Simulation summary

r²SCAN gives Ag2Ca5Sb (space group #140) an electron occupation of the 4d subshell per silver atom of 9.9, an occupied Ag 4d band center relative to the Fermi level of -5.22 eV, an electron occupation of the 5s subshell per antimony atom of 1.8, an occupied Sb 5s band center relative to the Fermi level of -9.58 eV, an electron occupation of the 5p subshell per antimony atom of 4.9 and an occupied Sb 5p band center relative to the Fermi level of -2.77 eV. r²SCAN predicts that Ce2N2H (space group #164) has a modulus of the hydrogen nuclear quadrupole coupling e²Qq/h of 0.0032 MHz and a highest H NQR frequency of 0.0024 MHz. r²SCAN predicts that Sc2Rh5Si3 (space group Cmc21) has a mean net atomic charge of Sc from Bader analysis of 1.63 e, a mean net atomic charge of Rh from Bader analysis of -0.96 e and a mean net atomic charge of Si from Bader analysis of 0.52 e. r²SCAN predicts that Al6Ga2Ca (space group #123) has an energy width ΔE of the hyperbolic window of 0.00 eV and an avg. Im ε_inter for λ from 800 to 2500 nm of 51.